First-principles data

Calculations on the (110) surface of PdAu [Pm-3m] (11.4 Å film) with PBE yield a mean nearest-neighbor separation of 2.777 Å, a film thickness t from the outermost nuclear positions of 9.131 Å and a shortest interatomic distance d_min of 2.765 Å.
Calculations on hexagonal CoVP₂ (112̄0) [P6₃/mmc] (4.9 Å thick film) with PBE yield a mean nearest-neighbor separation of 2.226 Å, a film thickness t from the outermost nuclear positions of 3.691 Å and a shortest interatomic distance d_min of 2.160 Å.
Calculations on the (010) surface of Cd5Se2Te3 [Cm] (4.6 Å film) with PBE yield a mean nearest-neighbor separation of 2.671 Å, a film thickness t from the outermost nuclear positions of 3.040 Å and a shortest interatomic distance d_min of 2.604 Å.
With PBE, we obtain for trigonal Ga₆AsP₂Sb₃ (101̄0) [P31m] (18.7 Å thick film) a mean nearest-neighbor separation of 2.469 Å, a film thickness t from the outermost nuclear positions of 17.70 Å and a shortest interatomic distance d_min of 2.329 Å.